{"formula": "Pt7Ag", "sg": "Fm-3m", "xc": "EAM (force field)", "polycrystalline longitudinal sound velocity [km s⁻¹]": 4.204, "isotropic aggregate V_S [km s⁻¹]": 1.782, "elastic Debye temperature θ_D [K]": 243.1}
{"formula": "TiCoNi2", "sg": "P4/mmm", "xc": "r²SCAN", "polycrystalline longitudinal sound velocity [km s⁻¹]": 6.591, "isotropic aggregate V_S [km s⁻¹]": 3.709, "elastic Debye temperature θ_D [K]": 546.0}
{"formula": "HfCrIr6", "sg": "P4/mmm", "xc": "GGA-PBEsol", "polycrystalline longitudinal sound velocity [km s⁻¹]": 5.423, "isotropic aggregate V_S [km s⁻¹]": 3.149, "elastic Debye temperature θ_D [K]": 428.6}
{"formula": "NbMo15", "sg": "Pm-3m", "xc": "PET-OMAD-S (machine-learned potential)", "polycrystalline longitudinal sound velocity [km s⁻¹]": 6.005, "isotropic aggregate V_S [km s⁻¹]": 2.949, "elastic Debye temperature θ_D [K]": 395.8}